Calculated properties

Task: estimate the PET-MAD-S 1.6 (machine-learned potential) result for monoclinic ordered Cd0.75Zn0.25S0.75Te0.25(0 1 0) surface (space group Cm, #8) (6.2 Å film).
Answer: specific surface energy 0.33 J/m2

Task: estimate the PET-OMat-S (machine-learned potential) result for a neutral Mg vacancy (site 1 of 2) in Mg2Cd3ZnSe6 (space group Cm) (36-atom cell, from the pure elements).
Answer: E_f 4.28 eV

Q: What does OFR2 give for neutral antisite titanium on the tantalum sublattice (TiTa) (site 2 of 2) in triclinic Ta3Nb2TiC6 (space group P-1, #2) (24-atom cell)?
A: The density of states within about 0.4 eV of the Fermi energy is 0.343 states/eV per atom.

Q: What does PBEsol+DMFT give for tetragonal RhIr8 (space group I4/mmm, #139)?
A: The largest lasting magnetic moment of any d shell in the paramagnetic regime is 0.065 Bohr magnetons, the largest instantaneous d-shell moment m_inst is 1.273 Bohr magnetons and the quasiparticle mass renormalization is 1.015.

Q: What does HSE06 give for rhombohedral MgTiN2(10-10) surface (space group R-3m, #166) (3.5 Å film)?
A: The calculated band gap Eg is 1.74 eV.

Q: What does r²SCAN+D3(BJ) give for a 2D sheet of rhombohedral YHBrI (space group R3m, #160) (3 layers) (remark: doubtful)?
A: The EA is 3.18 eV.

Task: estimate the GGA-PBEsol result for tetragonal Ti3NbCo2 (space group P4/mmm, #123).
Answer: bulk modulus B 176 GPa

Q: What does HSE06 give for a tungsten-on-vanadium substitution (W(V)) in rhombohedral Hf2Nb2VC5 (space group R3m, #160) (1 in 4)?
A: The ΔE_sub is 0.69 eV.

Q: What does r²SCAN give for neutral antisite silicon on the germanium sublattice (SiGe) (next to 1 Si and 3 Sn) in rhombohedral SnGe4Si9 (space group R3m, #160) (42-atom cell)?
A: The average outward relaxation of the first-neighbor shell around the defect is -0.034 angstrom and the max. displacement of host atoms is 0.034 angstrom.

Task: estimate the HSE06 result for a tin-on-lead substitution (SnPb) (5-fold site) in monoclinic ordered Cs0.75Na0.25Pb (space group P2_1/m, #11) (1 in 16) (remark: doubtful: it includes the strain energy of another functional's geometry).
Answer: ΔE_sub 0.01 eV

Task: estimate the HSE06 result for monoclinic K2PbSnGeSe4 (space group Cm, #8).
Answer: K2PbSn2Se4–K2PbGe2Se4 mixing energy (C2/m endmembers as reference) -2.935 meV/atom

Task: estimate the HSE06+D3 result for a 2D sheet of monoclinic TiSnPt2Se8 (space group Cm, #8) (3 layers) (remark: doubtful: the reference from which the result counts may be unsound).
Answer: EA 4.74 eV

Task: estimate the r²SCAN result for the (11-20) surface of BaPd2Ge (space group R-3m) (4.4 Å film).
Answer: density of states within about 0.2 eV of the Fermi energy 0.282 states/eV per atom

Task: estimate the HSE06 result for tetragonal TaCo4Al3 (space group I4/mmm, #139).
Answer: density of states within about 0.2 eV of the Fermi energy 0.242 states/eV per atom, degree of spin polarisation around EF -9.35 % and largest atomic spin magnetic moment 1.013 Bohr magnetons

Task: estimate the HISS result for triclinic BaAgF5 (space group P-1, #2).
Answer: calculated highest occupied to lowest unoccupied eigenvalue gap 4.588 eV

Q: What does PET-OMAD-S (machine-learned potential) give for 3R-calcium digermanide(11-20) surface (space group R-3m, #166) (9.9 Å film)?
A: The specific surface energy is 0.95 J/m2.